Simulation summary

* manganese germanide (Mn2Ge) in P6_3/mmc, (10-10) surface, 7.1 Å film: GGA-PBEsol net magnetic moment 1.6 μB per atom
* Co-Ni-Cu compound CoNiCu2 in R3m, (11-20) surface, 3.7 Å film: r²SCAN net magnetic moment 0.7 μB per atom
* chromium aluminum fluoride (CrAlF6) in R-3, (11-20) surface, 12.4 Å film: r²SCAN+rVV10 net magnetic moment 0.4 μB per atom
* Co-Pt-Cu compound CoPtCu4 in P-3m1, (10-10) surface, 6.7 Å film: r²SCAN net magnetic moment 0.3 μB per atom
* Al4Co4Ni4CuAg3 in Immm: GGA-PBEsol net magnetic moment 0.2 μB per atom
* zirconium chromium molybdenum phosphide (ZrCr5MoP4) in Amm2: GGA-PBEsol net magnetic moment 0.2 μB per atom
* ruthenium(III) iodide (RuI3) in P-31m, 2D slab, 2 layers: r²SCAN net magnetic moment 0.2 μB per atom
* Ta-Fe compound Ta5Fe in P4/mmm, (101) surface, 9.1 Å film: r²SCAN+rVV10 net magnetic moment 0.2 μB per atom
* CeAgPb in P63mc, (10-10) surface, 8.4 Å film: HSE net magnetic moment 0.4 μB per atom
* Y2V2O7 in C2/m, (110) surface, 16.0 Å film: DFT-LDA net magnetic moment 0.2 μB per atom
* rubidium titanium selenide (RbTiSe2), (001) thin film, about 8 Å thick (on the ordered crystal's own axes), with S for the outermost Se: r²SCAN net magnetic moment 0.2 μB per atom
* VGeSb(100) in P4/nmm, 5.4 Å film: DFT-LDA (remark: doubtful: the run may have ended in a false, metastable or unconverged electronic or spin state) net magnetic moment 0.0 μB per atom
* manganese hexafluorotitanate (MnTiF6) in Fm-3m, (001) surface, 4.0 Å film: r²SCAN net magnetic moment 0.6 μB per atom
* KFeAs in P4/nmm, (100) surface, 9.6 Å film: DFT-LDA net magnetic moment 0.4 μB per atom
* MoRu4Co in P-6m2, (11-20) surface, 8.1 Å film: GGA-PBEsol net magnetic moment 0.3 μB per atom
* Fe-Pt-Pd compound Fe9PtPd2 in P-3m1: PBEsol+SOC net magnetic moment 2.0 μB per atom
* Pd-Ni compound Pd5Ni2 in I4/mmm, (100) surface, 4.0 Å film: DFT-LDA net magnetic moment 0.4 μB per atom
* La2CoRhO6 in R-3, (11-20) surface, 11.2 Å film: r²SCAN+rVV10 net magnetic moment 0.4 μB per atom
* CoTeBr in Pmmn, 2D slab, 2 layers: PBEsol+SOC net magnetic moment 0.0 μB per atom
* Co-Pt-Ni compound Co2Pt6Ni in Fmmm, (010) surface, 5.6 Å film: GGA-PBEsol net magnetic moment 0.8 μB per atom
* Ir3Co4 in P-1: GGA-PBEsol net magnetic moment 0.6 μB per atom
* FeCoNi4 in Pmm2, (110) surface, 8.0 Å film: HISS net magnetic moment 1.5 μB per atom
* Sc-Ni-Zn compound Sc2Ni2Zn, (010) thin film, about 8 Å thick (on the ordered crystal's own axes), with Pt for the outermost Ni: r²SCAN net magnetic moment 0.1 μB per atom
* Co-Pt-Ni compound Co2PtNi2, (001) thin film, about 8 Å thick ({110} on the underlying tetragonal axes), with Fe for the outermost Co: HSE net magnetic moment 1.6 μB per atom
* ScVO3 in R-3, (11-20) surface, 5.1 Å film: HISS net magnetic moment 0.4 μB per atom
* Mn-Fe-Co compound MnFe3Co3 in R3m, (11-20) surface, 4.9 Å film: GGA-PBEsol (remark: doubtful) net magnetic moment 1.8 μB per atom
* Ti-Mn-Ru-Sn compound TiMnRuSn in F-43m: PBEsol+SOC net magnetic moment 0.2 μB per atom
* rubidium chromium selenide (RbCrSe2) in R3m, (11-20) surface, 3.8 Å film: r²SCAN+SOC net magnetic moment 0.8 μB per atom
* cobalt indium oxide (Co3In2O8) in C2/m: DFT-LDA net magnetic moment 0.1 μB per atom
* Mn-Pt-Cu-Al compound MnPtCuAl in F-43m, (110) surface, 4.2 Å film: r²SCAN net magnetic moment 1.1 μB per atom
* aluminum vanadium oxide (AlVO3) in C2/m: r²SCAN net magnetic moment 0.4 μB per atom
* Sc6Fe3Zn3B2C in C2/m: PBEsol+SOC net magnetic moment 0.0 μB per atom